formula; case; functional; remark; result
otherwise clean Ge(001)-(2×1) surface; "reaction SiH3* → SiH2* + H* (decomposition of an adsorbed fragment; the group's H moves to a surface Ge atom that is bonded to its site, and its Si atom bonds to a surface Ge atom that is bonded to its site) at neighbouring atoms of two dimers in one row (Ge-SiH3 and Ge-H), periodic surface cell, 2.56 nm²"; rev-vdW-DF2//r²SCAN+rVV10; not checked against measurements; reaction energy (to the product, at the best site found) 0.00 eV
elementary step AlF2I* + * → AlFI* + F* on Al3Ta(110) with Al termination; -; optB88-vdW//rev-vdW-DF2; this method puts whole depositions too far uphill; reaction energy (each species adsorbed separately) 0.79 eV
surface reaction SiH2Cl* → SiHCl* + H* on the Si-terminated IrSi(011) surface (axes b < a < c); -; r²SCAN+rVV10//rev-vdW-DF2; not checked against measurements; reaction energy (each species adsorbed separately) -0.36 eV
surface reaction CH3NCH* → CH3N* + CH* on the Si termination of TiSi(210) indexed with b < c < a; -; RPBE//rev-vdW-DF2; not checked against measurements; reaction energy (each species adsorbed separately) -0.77 eV
surface reaction HCO_ads → CO_ads + H_ads on CoSi2(110), Co/Si termination; -; rev-vdW-DF2; not checked against measurements; reaction energy (each species adsorbed separately) -0.49 eV
the reaction CH* → C* + H* on Al/Sc-terminated Al3Sc(111) precovered with 13.8 Al per nm²; 1.16 nm² cell; r²SCAN+rVV10//rev-vdW-DF2; not checked against measurements; reaction energy (each species adsorbed separately) 0.78 eV
a-TiO2 (4.1 OH/nm²); reaction MoO2Br2 → MoO2Br* + Br*, simulation cell cross-section 1.46 nm²; rev-vdW-DF2//r²SCAN+rVV10; "not checked against measurements; one patch of a glass that a learned potential made"; reaction energy (from the separated reactants to the adsorbed products) -0.81 eV
reaction Rh(hfac)(CO)2* → Rh(hfac)(CO)* + CO* on Rh(211); hfac: hexafluoroacetylacetonate; rev-vdW-DF2; this method puts whole depositions too far uphill; reaction energy (each species adsorbed separately) -0.49 eV
Si2H6* dissociation into SiH3SiH2* + H* on the Ir(111) surface at an acac coverage of 3.1 nm⁻²; 1.61 nm² cell, acac: acetylacetonate; r²SCAN+rVV10//rev-vdW-DF2; "not checked against measurements; it may split as it lands; the layer rearranges into a lower form than its reference; the layer rearranges into a higher form than its reference, and a lower one may exist; the layer has a lower arrangement that the search missed; the search may have missed a lower arrangement of the layer"; reaction energy (each species adsorbed separately) -1.92 eV
CH2N(CH2)CHC(CH2)O(a) → CH2NCHC(CH2)O(a) + CH2(a) on the copper (111) surface; -; RPBE//rev-vdW-DF2; not checked against measurements; reaction energy (each species adsorbed separately) 0.63 eV
hydroxylated monoclinic ZrO2(-111), with 4.5 bridging OH per nm²; reaction butanal → C4H7O* + H* (as an enolate), 1.33 nm² cell; r²SCAN+rVV10; not checked against measurements; reaction energy (from the separated reactants to the adsorbed products) -0.94 eV
Si36N22C28H54 model of a-SiCN:H at 39 at% H; reaction Si-H + H2S → Si-SH + H2 of one molecule with one Si-H bond, avg. over 3 typical bond sites; r²SCAN+rVV10; "this method missed its lab check on reaction energies; the glass is a bond-switching model"; reaction energy (from the free gas and the empty glass, with the by-product removed to the gas, negative if favourable) -0.36 eV
CH3O* → CH3* + O* on Ru/Si-terminated RuSi(110) with the CsCl structure; -; rev-vdW-DF2; not checked against measurements; reaction energy (each species adsorbed separately) -0.23 eV
CH3CH2CH2* → CH3CHCH2* + H* on the Si-terminated (10-11) surface of hexagonal MoSi2; -; r²SCAN+rVV10//rev-vdW-DF2; not checked against measurements; reaction energy (each species adsorbed separately) -0.28 eV
clean GaN(10-10); "reaction Mg(C5H5)2(g) → MgC5H5* + C5H5* (dissociative adsorption; MgC5H5 goes to the N atom and C5H5 to the Ga atom) at two top atoms that surface each other across a trough (bare Ga and bare N), 1.32 nm² cell"; r²SCAN+rVV10; not checked against measurements; reaction energy (from the separated reactants to the product) -2.47 eV
surface reaction RuCl2(CO)3* + AlH2* ⟶ RuCl(CO)3* + AlH2Cl* on the Al-terminated RuAl(100) slab; -; r²SCAN+rVV10//rev-vdW-DF2; this method puts whole depositions too far uphill; reaction energy (each species adsorbed separately) -1.20 eV
clean Si(001)-(2×1) surface with rebonded SB step edges; reaction SiH4(g) → SiH3* + H* (dissociative adsorption) at two neighbouring rebonded atoms at a step's foot (bare Si and bare Si), periodic surface cell, 4.73 nm²; rev-vdW-DF2//r²SCAN+rVV10; "not checked against measurements; a structure isn't fully relaxed; its electronic state is in doubt; the steps were kept buckled, though a level form with spins is lower in some methods"; reaction energy (from the separated reactants to the product) -2.14 eV
dissociation of CH3C(C)CH2* into CH2CC* and CH3* on Mo/N-terminated β-Mo2N(001); -; optB88-vdW//rev-vdW-DF2; "not checked against measurements; the program warned about an electronic state"; reaction energy (each species adsorbed separately) 0.01 eV
amorphous Si3N4 with 4.3 NH2 and 4.3 NH per nm²; reaction N-H* + AlH3(NMe3) → N-AlH2(NMe3)* + H2 (AlH3(NMe3) = trihydrido(trimethylamine)aluminium), 1.16 nm² cell; optB88-vdW//r²SCAN+rVV10; "not checked against measurements; its edge-sharing tetrahedra may be unusually reactive; one patch of a glass that a learned potential made; the slab has a lower form"; "reaction energy (from the separated reactants to the adsorbed products) -1.24 eV; reaction energy (from the separated reactants to the separated products) -1.10 eV; reaction energy (from the separated reactants to the separated products, with the surface annealed) -1.32 eV; desorption energy of the gaseous product 0.14 eV"
elementary step SiH2Br2* + * → SiH2Br* + Br* on NbSi2(10-12) with Si termination; -; RPBE//rev-vdW-DF2; not checked against measurements; reaction energy (each species adsorbed separately) -0.74 eV
Al(C2H5)3* dissociation into Al(C2H5)2* and C2H5* on the Al-terminated θ-CuAl2(001) surface; -; r²SCAN+rVV10//rev-vdW-DF2; this method puts whole depositions too far uphill; reaction energy (each species adsorbed separately) -0.18 eV
reaction Al(CH3CH(CH2)CH3)2(N(CH3)2)* → Al(CH3CH(CH2)CH3)2* + N(CH3)2* on Al-terminated Al3Ti(110); -; r²SCAN+rVV10//rev-vdW-DF2; this method puts whole depositions too far uphill; reaction energy (each species adsorbed separately) -0.06 eV
the reaction W(CH3)6* + H* → W(CH3)5* + CH4* on Si-terminated tetragonal WSi2(112); -; RPBE//rev-vdW-DF2; this method puts whole depositions too far uphill; reaction energy (each species adsorbed separately) -0.55 eV
c-[C(C(CH)(CH3))CHCHC(CH3)(O)CHCH]* + O* → c-[C(C(CH)(CH3))CCHC(CH3)(O)CHCH]* + OH* on Ru(10-11); -; rev-vdW-DF2; not checked against measurements; reaction energy (each species adsorbed separately) 0.09 eV